Simulation summary

r2SCAN gives B4 ZnO a distance from O to Zn (the 3 nearest Zn) of 1.97 Å, a stretching force constant between O and Zn (the 3 nearest Zn) of 6.0 eV/Å², a distance from O to Zn (the 4th nearest Zn) of 1.98 Å and a stretching force constant between O and Zn (the 4th nearest Zn) of 5.6 eV/Å².